DFT results

Calculations on the gas-phase dissociation MoCp2(OH)2 → MoCp2(OH) + OH with ωB97M-V//ωB97X-D3(BJ) (remark: not checked against measurements) yield a bond dissociation energy at 0 K of 2.87 eV.
Calculations on the gas-phase dissociation C6H5Br → C6H4Br (SMILES Brc1[c]cccc1) + H (parent molecule: bromobenzene) with PBE0-D3(BJ)//ωB97X-D3(BJ) (remark: not checked against measurements) yield a bond dissociation energy at 0 K of 4.71 eV.
Calculations on the gas-phase dissociation SeS2 → SeS + S with B2GP-PLYP-D3(BJ)//ωB97X-D3(BJ) (remark: not checked against measurements) yield a bond dissociation energy at 0 K of 2.07 eV.
With r2SCAN-D4//ωB97X-D3(BJ), we obtain for the gas-phase dissociation NMe2Pr → (CH3)2NCHCH2CH3 + H (parent molecule: N,N-dimethylpropylamine) (remark: not checked against measurements) a bond dissociation energy at 0 K of 3.66 eV.
Calculations on the gas-phase dissociation Zr(OMe)2 → Zr(OMe) + OCH3 with B2GP-PLYP-D3(BJ)//ωB97X-D3(BJ) (remark: not checked against measurements; a ground state's spin is unsure; spin-contaminated) yield a bond dissociation energy at 0 K of 4.98 eV.
Calculations on the gas-phase dissociation Ru(OMe)2 → Ru(OMe) + OCH3 with r2SCAN-D4//ωB97X-D3(BJ) (remark: not checked against measurements) yield a bond dissociation energy at 0 K of 3.48 eV.
Calculations on the gas-phase dissociation Ti(NCO)(OMe)3 → Ti(NCO)(OMe)2 + OCH3 with B2GP-PLYP-D3(BJ)//ωB97X-D3(BJ) (remark: not checked against measurements) yield a bond dissociation energy at 0 K of 4.19 eV.
With B2GP-PLYP-D3(BJ)//ωB97X-D3(BJ), we obtain for the gas-phase dissociation Ir(NMe2)2 → Ir(NMe2) + NMe2 (remark: not checked against measurements) a bond dissociation energy at 0 K of 3.53 eV.
With B2GP-PLYP-D3(BJ)//ωB97X-D3(BJ), we obtain for the gas-phase dissociation GaCl2(OiPr) → GaCl(OiPr) + Cl (remark: not checked against measurements) a bond dissociation energy at 0 K of 4.20 eV.
With r2SCAN-D4//ωB97X-D3(BJ), we obtain for the gas-phase dissociation NiH(dmap) → NiH + dmap (dmap: 1-dimethylamino-2-propoxo) (remark: not checked against measurements) a bond dissociation energy at 0 K of 3.75 eV.
With ωB97M-V//ωB97X-D3(BJ), we obtain for the splitting of a free WOCl4 molecule into neutral WOCl3 and Cl fragments (remark: not checked against measurements) a bond dissociation energy at 0 K of 2.75 eV.
With CCSD(T)//ωB97X-D3(BJ), we obtain for the gas-phase dissociation PEt2 → PEt + C2H5 (remark: not checked against measurements) a bond dissociation energy at 0 K of 2.76 eV.
Calculations on the gas-phase dissociation dmbd → CH3C(CH2)C(CH)CH3 + H (parent molecule: 2,3-dimethyl-1,3-butadiene) with r2SCAN-D4//ωB97X-D3(BJ) (remark: not checked against measurements) yield a bond dissociation energy at 0 K of 4.53 eV.
Calculations on the gas-phase dissociation RuMeF3 → RuMeF2 + F with ωB97M-V//ωB97X-D3(BJ) (remark: not checked against measurements; a ground state's spin is unsure) yield a bond dissociation energy at 0 K of 3.24 eV.
Calculations on the gas-phase dissociation GaMe3 → GaMe2 + CH3 with CCSD(T)//ωB97X-D3(BJ) (remark: not checked against measurements) yield a bond dissociation energy at 0 K of 3.27 eV.
With r2SCAN-D4//ωB97X-D3(BJ), we obtain for the gas-phase dissociation OEt → C2H5 + O (parent molecule: ethoxyl radical) (remark: not checked against measurements; a structure keeps a stray imaginary mode) a bond dissociation energy at 0 K of 3.98 eV.
With r2SCAN-D4//ωB97X-D3(BJ), we obtain for the CH3 + CH3 dissociation channel of the isolated C2H6 molecule (parent molecule: ethane) (remark: not checked against measurements) a bond dissociation energy at 0 K of 3.45 eV.
Calculations on the gas-phase dissociation AlBr3(NHMe2) → AlBr3 + HNMe2 with r2SCAN-D4//ωB97X-D3(BJ) (remark: not checked against measurements) yield a bond dissociation energy at 0 K of 1.80 eV.
Calculations on the gas-phase dissociation CFBr3 → CFBr2 + Br with ωB97M-V//ωB97X-D3(BJ) (remark: not checked against measurements) yield a bond dissociation energy at 0 K of 2.48 eV.
Calculations on the splitting of a free TaF2(NH2) molecule into neutral TaF(NH2) and F fragments with CCSD(T)//ωB97X-D3(BJ) (remark: not checked against measurements; a ground state's spin is unsure) yield a bond dissociation energy at 0 K of 6.56 eV.
Calculations on the splitting of a free MoO2 molecule into neutral MoO and O fragments with CCSD(T)//ωB97X-D3(BJ) (remark: not checked against measurements; some of this molecule's thresholds have a large triples correction) yield a bond dissociation energy at 0 K of 6.48 eV.
With PBE0-D3(BJ)//ωB97X-D3(BJ), we obtain for the gas-phase dissociation SiCl2(SH) → SiCl(SH) + Cl (remark: not checked against measurements) a bond dissociation energy at 0 K of 2.97 eV.
Calculations on the gas-phase dissociation Hf(NH2)(NMe2)3 → Hf(NMe2)3 + NH2 with PBE0-D3(BJ)//ωB97X-D3(BJ) (remark: not checked against measurements) yield a bond dissociation energy at 0 K of 4.47 eV.
Calculations on the gas-phase dissociation ZrCl(OH)3 → ZrCl(OH)2 + OH with r2SCAN-D4//ωB97X-D3(BJ) (remark: not checked against measurements) yield a bond dissociation energy at 0 K of 5.26 eV.